crystal & space group & system & functional & remark & result \\
\hline
Ca2NbBiO6 & R3, rhombohedral & - & DFT (r2SCAN) & - & density 5.493 g/cm³; mean distance to the nearest neighbour 2.092 Å; lattice constant a 5.710 Å; lattice constant c 15.35 Å; mean distance from the Nb site to its 6 nearest neighbours 2.026 Å \\
Pr2O2Te & P-3m1 & - & WC & - & density of states within about 0.2 eV of the Fermi level 3.435 states/eV per atom; spin polarisation near the Fermi level 100 %; largest spin moment on one atom 1.918 μB \\
magnesium fluorozirconate & P4/mmm, tetragonal & - & DFT-PBEsol & - & volume 16.7 Å³ per atom \\
HfSeTe & I2_12_12_1, orthorhombic & - & DFT (r2SCAN) & - & onset of strong absorption (10 per μm) 2.180 eV; reflectance at 589 nm 27.89 %; refractive index at 589 nm 3.187; extinction coefficient at 589 nm 0.381; refractive index at 193 nm 1.531; extinction coefficient at 193 nm 1.235 \\
In3Ga2BAs6 & P3m1, trigonal & - & PET-OMAD-S (machine-learned potential) & - & elastic constant C44 25.57 GPa; Poisson's ratio (Hill average) 0.302; Vickers hardness (empirical estimate) 4.230 GPa; longitudinal speed of sound in a polycrystal 4.251 km/s; transverse speed of sound in a polycrystal 2.265 km/s; elastic Debye temperature 261.4 K \\
Nb3Sb2 & R-3m, rhombohedral & P = 1 GPa & r2SCAN+D3(BJ)-ATM & - & density of states within about 0.2 eV of the Fermi level 0.653 states/eV per atom \\
Ni5CuSi4 & P4/mmm, tetragonal & - & DFT-PBEsol & - & density of states within about 0.2 eV of the Fermi level 0.362 states/eV per atom \\
Ge4SiC5 & Cm, monoclinic & [010] axis strained uniaxially by +1.5% & GFN1-xTB (tight binding) & - & volume 12.6 Å³ per atom \\
FeCoPd4Ni10 & C2/m, monoclinic & [010] axis strained uniaxially by +1% & HSE03 & - & calculated band gap 0.00 eV \\
Ag2HgSiS4 & Pmn2_1, orthorhombic & - & PBE0 & - & calculated band gap 2.42 eV \\
Sr2TiCrO6 & P1 & - & PBE+U & - & net moment 0.20 μB per atom \\
NbWMo4 & Cmmm, orthorhombic & - & HISS & - & calculated band gap 0.00 eV \\
Ti5NbCo6 & Immm, orthorhombic & - & rVV10 & doubtful: it includes the strain energy of another functional's geometry & energy of formation -0.34 eV per atom \\
YTaN2O & P4mm & at 10 GPa & DFT-PBEsol & - & bulk modulus 201 GPa \\
Li2RaPbSe4 & I-42m, tetragonal & - & hybrid DFT (HSE06) & - & mean electron mass 0.43 electron masses \\
Sc4AsS4 & C2/m & - & DFT-PBEsol & - & volume 19.6 Å³ per atom \\